formula & symmetry & case & theory & remark & result \\
\hline
WNb2 & P-3m1 & +1% biaxial strain in the (0001) plane & LDA & doubtful & mean magnitude of the group velocity on the Fermi surface 4.832 10⁵ m/s \\
Mg2CdCl6 & C2/m & - & PBE+D3(BJ) & - & formation energy per atom -1.72 eV per atom \\